Simulation summary

formula	case	method	remark	log10 of the equilibrium fractional coverage by the intact molecule, ignoring reactions (250 °C)
amorphous SiO2 with 4.1 OH per nm²	bis(ethylcyclopentadienyl)ruthenium adsorbed on a full inhibitor layer of bis(dimethylamino)dimethylsilane (bound by SiMe2(NMe2)2 + H* → SiC4H12N* + C2H7N; 2.1 per nm²), 1.45 nm² cell, gas at 10 Pa	transition-state theory on HSE06-D3(BJ)//r2SCAN+rVV10	not checked against measurements; one patch of a glass that a learned potential made; the slab has a lower form; with estimated vibrations	-6.9